{"compound": "SiO2", "space_group": "Ama2", "method": "r²SCAN", "largest coupling of a longitudinal thickness vibration [%]": 0.8, "largest longitudinal piezoelectric strain coefficient [pC/N]": 2.4, "largest longitudinal piezoelectric stress coefficient [C/m²]": 0.13, "largest transverse coefficient e31,f of a clamped film [C/m²]": 0.11, "largest longitudinal piezoelectric voltage coefficient [mV m/N]": 71.0, "largest harvesting figure e31,f²/ε [GPa]": 0.4}